First-principles data

Tl2CdO2 (space group R-3m) was studied in r2SCAN, where its V/N equals 20.3 Å³ per atom. Within r2SCAN+rVV10, tetragonal HfPd2Hg (space group P4/nmm) is found to have a shear modulus G of 39 GPa and a Young modulus of 107 GPa. Within derived from HSE06, and from the study of doping limits (r2SCAN, against HSE06's band edges), monoclinic LiP3H2 (space group Cc) is found to have a width of the Fermi-level window between the doping limits of 1.54 eV. Within r2SCAN+rVV10, Ca2BiI (space group R-3m) is found to have an E_form of -1.36 eV/atom. Within r2SCAN+rVV10, triclinic Ca4Ag4Bi4Ge4(OH)3Se14Cl (space group P-1) is found to have an E_form of -0.92 eV/atom. hexagonal AlV3Mo6S18 (space group P63/mmc) was studied in r2SCAN, where its bulk modulus B equals 66 GPa. Within r2SCAN+rVV10, the (001) surface of BeF2 (space group P-1) is found to have a surface energy γ of 0.52 J/m^2. Within r2SCAN, the (1 0 0) facet of cubic Ca3InO (space group Pm-3m) is found to have a surface energy γ of 0.79 J/m^2. A neutral oxygen-site vacancy in tetragonal NaCaMg4Cr4Si5O20(AsO4) (space group I-4c2) (in the oxygen-rich limit) was studied in r2SCAN+U, where its defect formation energy equals 3.01 eV. The (1 0 1) facet of tetragonal palladium monoselenide (space group P42/mmc) was studied in r2SCAN (remark: on (101), nearest to Pd), where its r2SCAN final-state (FS) energy of CH4 split into neighbouring adsorbates equals 0.62 eV. Within r2SCAN, tetragonal Mg15O14 (space group P4/mmm) is found to have a crystal density of 3.22 g/cm³, an energy relative to competing phases of 108 meV per atom, an E_coh per atom of 5.02 eV/atom and a density of states at the Fermi energy of 0.04 per eV per atom. tetragonal Pr2NiO4 (space group I4/mmm) was studied in r2SCAN (remark: 4f moments left out), where its net magnetic moment μ equals 0.00 Bohr magnetons per atom.